monoclinic HfO2 in P21/c, Nb on Hf's site next to Si on Hf's site, charge +1, C1 symmetry by HSE06 at r²SCAN's lattice → ⟨d(Si–O)⟩ over 3 O neighbors of the defect Si 1.660 Å